DFT results

Crystal  Space group  Case  Method  Remark  Result
InAu8  C2/m  -  DFT-HSE06  doubtful: it includes the strain energy of another functional's geometry  formation energy -0.06 eV/atom
Al5NbTi4  Cm  Cd dopant on an Al site (next to 6 Al, 2 Nb and 4 Ti), site fraction 1/15  DFT-HSE06  -  substitution energy 1.02 eV